crystal	system	method	remark	top-interface electron barrier change from the unmodified interface [eV]
a shorted capacitor of polar (Pca21) Hf0.5Zr0.5O2 (001) between Mo(110) electrodes	8 cation planes thick, ordered alloy, bcc Mo strained to fit the film, abrupt single-domain model, polarization counted from cubic fluorite, with Ru in place of the metal of the electrode's first plane at its top interface, polarized away from the top interface	TASK on r²SCAN+rVV10 geometries	not checked against measurements	0.32